MoMnPt6 (P4/mmm) by r2SCAN -> plasma frequency 3.65 eV, rms Fermi velocity ⟨v_F²⟩^(1/2) 3.80 ×10⁵ m/s, figure of merit ρ0λ 15.3 ×10⁻¹⁶ Ω m², lowest plasma frequency ωp 2.72 eV, max. plasma freq. 4.03 eV, ρλ product along the best axis 12.8 ×10⁻¹⁶ Ω m²
Ba2SnBi3 (Pnma) by r²SCAN+rVV10 -> plasma frequency 2.21 eV, rms Fermi velocity ⟨v_F²⟩^(1/2) 4.57 ×10⁵ m/s, figure of merit ρ0λ 48.8 ×10⁻¹⁶ Ω m², lowest plasma frequency ωp 1.26 eV, max. plasma freq. 2.80 eV, ρλ product along the best axis 32.0 ×10⁻¹⁶ Ω m²